{"compound": "rhombohedral HfZrGe2", "space_group": "R-3m", "system": "neutral hafnium-site vacancy, 52-atom supercell, elemental reference states", "method": "r2SCAN", "formation energy [eV]": 4.41}
{"compound": "In4GaN5", "space_group": "R3m", "system": "neutral N vacancy (site 1 of 5), 30-atom cell, from the pure elements", "method": "HSE06", "remark": "doubtful: it includes the strain energy of another functional's geometry", "formation energy [eV]": 1.87}
{"compound": "orthorhombic Na2HgBr4", "space_group": "Cmmm", "system": "neutral bromine-site vacancy (5-fold site), 28-atom supercell, elemental reference states", "method": "PBEsol", "formation energy [eV]": 2.63}
{"compound": "tetragonal MgZnO2", "space_group": "P-421m", "system": "neutral oxygen-site vacancy (next to 3 Mg and 1 Zn), 32-atom supercell, elemental reference states", "method": "r2SCAN", "formation energy [eV]": 5.79}
{"compound": "tetragonal AgAlSe2 (silver aluminium diselenide)", "space_group": "P-4m2", "system": "neutral selenium-site vacancy, 32-atom supercell, elemental reference states", "method": "PBEsol", "formation energy [eV]": 2.12}
{"compound": "triclinic RbCrCl3", "space_group": "P-1", "system": "neutral chlorine self-interstitial, 30-atom supercell, elemental reference states", "method": "WC", "remark": "not the ground state; doubtful: it includes the strain energy of another functional's geometry", "formation energy [eV]": -1.35}
{"compound": "monoclinic Ge7Si3C4", "space_group": "Cm", "system": "neutral antisite germanium on the silicon sublattice (next to 3 Ge and 1 Si), 42-atom supercell, elemental reference states", "method": "PET-OMAD-S (machine-learned potential)", "formation energy [eV]": 0.17}
{"compound": "TiSiNbGe3", "space_group": "C2", "system": "neutral Si-on-Nb antisite, 36-atom cell, from the pure elements", "method": "r2SCAN+D3(BJ)-ATM", "formation energy [eV]": 4.46}
{"compound": "rhombohedral Ca2Rh3P", "space_group": "R-3m", "system": "neutral antisite rhodium on the calcium sublattice, 24-atom supercell, elemental reference states", "method": "HSE06", "remark": "doubtful: it includes the strain energy of another functional's geometry", "formation energy [eV]": 2.31}
{"compound": "monoclinic Al8As7Sb", "space_group": "Cm", "system": "neutral oxygen interstitial, 48-atom supercell, elemental reference states", "method": "HSE06", "remark": "doubtful: it includes the strain energy of another functional's geometry", "formation energy [eV]": -1.46}
{"compound": "monoclinic Ga2Al4As3Sb3", "space_group": "Pm", "system": "neutral arsenic-site vacancy (site 2 of 3), 24-atom supercell, elemental reference states", "method": "PET-OMat-S (machine-learned potential)", "formation energy [eV]": 3.30}
{"compound": "Mg5In", "space_group": "Cmmm", "system": "neutral Mg vacancy (site 3 of 3), 36-atom cell, In-rich", "method": "SCAN", "remark": "doubtful: it includes the strain energy of another functional's geometry", "formation energy [eV]": 0.73}
{"compound": "tetragonal La2ScRh4P3", "space_group": "P-4m2", "system": "neutral antisite scandium on the rhodium sublattice (site 1 of 3), 30-atom supercell, elemental reference states", "method": "PBEsol", "formation energy [eV]": 0.17}
{"compound": "tetragonal ScPdIn5", "space_group": "P4/mmm", "system": "neutral oxygen interstitial, 28-atom supercell, elemental reference states", "method": "SevenNet-0 (machine-learned potential)", "formation energy [eV]": -2.78}
{"compound": "tetragonal Ti3Ru2Cu", "space_group": "P4/mmm", "system": "neutral antisite titanium on the ruthenium sublattice, 24-atom supercell, elemental reference states", "method": "PBEsol", "formation energy [eV]": 1.83}
{"compound": "monoclinic TiTa2VSi8", "space_group": "C2", "system": "neutral silicon-site vacancy (next to 2 Si, 4 Ta and 2 V), 36-atom supercell, elemental reference states", "method": "PBEsol", "formation energy [eV]": -0.47}
{"compound": "MgZr2Al", "space_group": "P4/mmm", "system": "neutral Zr vacancy, 36-atom cell, from the pure elements", "method": "optB88-vdW", "remark": "doubtful: it includes the strain energy of another functional's geometry", "formation energy [eV]": 1.93}
{"compound": "orthorhombic Sc6Ru5Ge", "space_group": "Immm", "system": "neutral scandium-site vacancy (next to 2 Ge, 6 Ru and 6 Sc), 24-atom supercell, elemental reference states", "method": "SevenNet-0 (machine-learned potential)", "formation energy [eV]": 2.02}
{"compound": "tetragonal Ni2AuCu", "space_group": "I-4m2", "system": "neutral antisite gold on the nickel sublattice (site 1 of 2), 32-atom supercell, elemental reference states", "method": "N12", "remark": "doubtful: it includes the strain energy of another functional's geometry", "formation energy [eV]": 0.15}
{"compound": "CsNa2SbSe4", "space_group": "I-42m", "system": "neutral Cs vacancy, 32-atom cell, from the pure elements", "method": "r2SCAN", "formation energy [eV]": 4.32}
{"compound": "rhombohedral Cd5Zn3Se6Te2", "space_group": "R3m", "system": "neutral selenium-site vacancy (site 6 of 6), 48-atom supercell, elemental reference states", "method": "PBEsol", "formation energy [eV]": 2.88}
{"compound": "trigonal Zr6RhSb2", "space_group": "P31m", "system": "neutral antimony-site vacancy, 27-atom supercell, elemental reference states", "method": "PBEsol", "formation energy [eV]": 4.46}
{"compound": "tetragonal ZrMnPt2", "space_group": "I4/mmm", "system": "neutral manganese-site vacancy, 32-atom supercell, elemental reference states", "method": "r2SCAN", "formation energy [eV]": 0.90}
{"compound": "Ga5N2As3", "space_group": "C2", "system": "neutral As vacancy (site 1 of 2), 30-atom cell, from the pure elements", "method": "r2SCAN", "formation energy [eV]": 3.52}
{"compound": "Zr3MoRu2Si3", "space_group": "Cm", "system": "neutral Zr vacancy (site 1 of 2), 27-atom cell, from the pure elements", "method": "HSE06", "remark": "doubtful: it includes the strain energy of another functional's geometry", "formation energy [eV]": 5.39}
{"compound": "orthorhombic Ag2Cu3NiSn2", "space_group": "Pmm2", "system": "neutral antisite nickel on the silver sublattice, 32-atom supercell, elemental reference states", "method": "vdW-DF2", "remark": "doubtful: it includes the strain energy of another functional's geometry", "formation energy [eV]": -1.11}
{"compound": "IrCuAl6", "space_group": "P4/mmm", "system": "neutral Ir vacancy, 32-atom cell, from the pure elements", "method": "PET-OMat-S (machine-learned potential)", "formation energy [eV]": 2.25}
{"compound": "tetragonal Ta2Nb5", "space_group": "I4/mmm", "system": "neutral tantalum-site vacancy, Nb-rich case, periodic cell with 35 atoms", "method": "GAM", "remark": "doubtful: it includes the strain energy of another functional's geometry", "formation energy [eV]": 4.34}
{"compound": "tetragonal Au12Ag3Ga", "space_group": "P4/mmm", "system": "neutral antisite gold on the silver sublattice (site 1 of 2), 32-atom supercell, elemental reference states", "method": "r2SCAN", "formation energy [eV]": 0.24}
{"compound": "trigonal TiPt4S4Se6", "space_group": "P3m1", "system": "neutral antisite platinum on the selenium sublattice (site 3 of 6), 45-atom supercell, elemental reference states", "method": "vdW-DF-cx", "remark": "doubtful: it includes the strain energy of another functional's geometry", "formation energy [eV]": 0.91}
{"compound": "BaSrSe2O6", "space_group": "R-3", "system": "neutral Se interstitial, 30-atom cell, from the pure elements", "method": "HSE06", "formation energy [eV]": 1.81}
{"compound": "CaMg5Sc4", "space_group": "P4/mmm", "system": "neutral Mg vacancy (site 3 of 3), 40-atom cell, from the pure elements", "method": "r2SCAN", "formation energy [eV]": 1.94}